First-principles data

We ran DFT-r2SCAN on Sr$_{2}$SO$_{5}$ (C2/m) (remark: doubtful: the result may have an error that comes from the set-up or the analysis) and found that its mean distance between the Sr site and its first-shell neighbors is 2.499 Å.

When BaSrZr$_{2}$O$_{6}$ (Amm2) is calculated with DFT-PBEsol (remark: doubtful), the mean distance between the Sr site and its first-shell neighbors is 2.674 Å.